First-principles data

Calculations on the point defect H_i in CaYNi4 [F-43m, #216] with r²SCAN yield an interstitial hydrogen binding energy of 0.40 eV and a change in cell volume induced by one extra hydrogen atom of 5.0 Å³.
Calculations on BaSrZrNbO6 [P3, #143] with r²SCAN yield a total magnetic moment per atom of 0.00 μB/atom.
With HSE06+D3, we obtain for Ba2CuMgO2TeF [P4/nmm] a volume per atom of 17.9 Å^3/atom.
Calculations on Ga2SbSe2 [R-3m] with r2SCAN+D4 yield a volume per atom of 27.3 Å^3/atom.
With r²SCAN, we obtain for a (10-12) slab of nickeline (NiAs) (NSP calculation) a WF of 5.05 eV.
Calculations on ordered In0.625Ga0.25Al0.125As [I-4m2, #119] with the study of doping limits (r2SCAN, against HSE06's band edges) yield an E_pin(p-type) − E_VBM of -0.46 eV and an n-type pinning energy below the CBM of -0.91 eV.
Calculations on 1T-TaSe2 with r2SCAN+rVV10 yield a formation enthalpy of -0.91 eV atom⁻¹.
With HSE06, we obtain for BiIn(BO3)2 [R-3, #148] a calculated band gap of 4.86 eV.
With HSE06, we obtain for Mn2SiO4 [Pnma] a formation enthalpy of -2.40 eV atom⁻¹. As measured, it has a formation enthalpy of -1730.5 kJ/mol (298 K).
With r²SCAN, we obtain for NdAgTi2O6 [Pmc21, #26] a shear modulus of elasticity of 70 GPa and a Young's modulus E of 184 GPa.
Calculations on TiNb3Co4Ge4 [P-43m, #215] with r²SCAN yield a mean formation energy of a set of vacancies of 2.29 eV.
With HSE06, we obtain for ordered Ba0.375Ca0.625Te [R-3m, #166] a calculated min. direct gap of 2.15 eV and a calculated band gap with SOC of 1.87 eV.
With PET-OMat corrected by r2SCAN+U, by classical dynamics, we obtain for Ca3V5O12 [R-3c, #167] an O diffusion activation energy Ea (2% of O sites vacant, MD with a DFT-corrected MLIP) of 0.32 eV, a log₁₀ of the oxygen self-diffusion coefficient (or its upper limit) from molecular dynamics with a DFT-corrected interatomic potential at 1200 K with 2% of O sites vacant of -7.19 cm²/s and a logarithm of the oxygen ion conductivity (or its upper limit) at 1200 K with 2% vacancies on the oxygen sublattice of -1.51 log₁₀ of S/cm.
Calculations on MoHg7P13 [P-3, #147] with r2SCAN+rVV10 yield a calculated density of 6.91 g/cm^3, an E_hull (compound itself excluded from the hull) of 203 meV/atom and a cohesion energy of 2.62 eV atom⁻¹.
Calculations on K11Pt4(HSO3)4(SO3)4Br2Cl7 [P1, #1] (NSP calculation) with r²SCAN yield a formation enthalpy of -1.53 eV atom⁻¹.
Calculations on NaBTeO5 [Pna21, #33] with r²SCAN yield a volume per atom of 11.6 Å^3/atom.
Calculations on La3Ti4O12 [Im-3] with r²SCAN yield a formation enthalpy of -3.56 eV atom⁻¹.
Calculations on a (001) slab of Ca4SiTe2 [Pnma, #62] with r²SCAN yield a surface energy of 0.48 J m-2.
With PBEsol, we obtain for Ti2Nb3S4 [C2/m, #12] a formation enthalpy of -1.20 eV atom⁻¹.
With r2SCAN+rVV10, we obtain for Ba3Ir4Ge16 [I4/mmm, #139] a compression modulus of 96 GPa.
Calculations on Y3Pt4 [R-3, #148] with MS2 yield a formation enthalpy of -1.13 eV atom⁻¹.
Calculations on ZnMoO4 [Cmcm, #63] with HSE06 yield a calculated min. direct gap of 5.21 eV. In the lab, ZnMoO4 (wolframite, P2/c) shows a band gap of 3.22 eV.
Calculations on TiReCo2 [Fm-3m, #225] with r²SCAN yield a volume per atom of 13.1 Å^3/atom.
With B3LYP, we obtain for LuCu16B15S32 [P-4] a calculated band gap of 3.47 eV.